{"compound": "trigonal Cu2ScSi2Y", "space_group": "P-3m1, #164", "method": "r2SCAN meta-GGA", "Y 4d contribution to N(EF) in states per eV per Y atom": 0.61, "Sc 3d contribution to N(EF) in states per eV per Sc atom": 0.68, "Cu 3d contribution to N(EF) in states per eV per Cu atom": 0.094, "Si 3p contribution to N(EF) in states per eV per Si atom": 0.17}
{"compound": "tetragonal ErFe4Ge2", "space_group": "P4_2/mnm, #136", "method": "r2SCAN meta-GGA", "Er 5d contribution to N(EF) in states per eV per Er atom": 0.36, "Fe 3d contribution to N(EF) in states per eV per Fe atom": 0.55, "Ge 4s contribution to N(EF) in states per eV per Ge atom": 0.020, "Ge 4p contribution to N(EF) in states per eV per Ge atom": 0.31}
{"compound": "cobalt pentlandite (Co9S8)", "method": "r2SCAN meta-GGA", "Co 3d contribution to N(EF) in states per eV per Co atom": 0.44, "S 3p contribution to N(EF) in states per eV per S atom": 0.10}
{"compound": "monoclinic NiPt3Ti", "space_group": "C2/m, #12", "method": "r2SCAN meta-GGA", "Ti 3d contribution to N(EF) in states per eV per Ti atom": 0.50, "Ni 3d contribution to N(EF) in states per eV per Ni atom": 1.40, "Pt 5d contribution to N(EF) in states per eV per Pt atom": 0.47}